First-principles data

At the HSE06 (partly with r2SCAN force constants) + T-matrix and Boltzmann transport level, Y on C's site in 3C-SiC (F-43m) (charge +3, Y relaxed off the site, no free-carrier scattering) (remark: the same calculation in r2SCAN missed its lab check on dopants that give free carriers; the defect's scattering is probably a little low; may not be converged in the phonon mesh; from a small supercell, whose images affect the defect strongly) shows a defect density threshold for 10% suppression of κ_ph at room temperature of 1.6e+18 per cm³ and a defect density threshold for 50% suppression of κ_ph at room temperature of 2.2e+19 per cm³.